uncovered Mo(110) compared with a NH₂/NH₃ (3:1)-terminated AlN(0001) surface, one group per top Al atom, initial uptake of MoCl5 after the inhibitor butanal (100 Pa; a full layer wherever it stays), gas-phase precursor at a pressure of 10 Pa
functional: transition-state theory on rev-vdW-DF2//r²SCAN+rVV10 (no better than guessing on published processes)
remark: this method missed its lab check on sticking probabilities; first steps on ideal surfaces, not a film's selectivity; this approach missed its lab check on selectivity; uptake on AlN is rough; uptake on Mo(110) is rough
log10 of the ratio of the uptake rate on Mo(110) to that on AlN at 250 °C: -1.9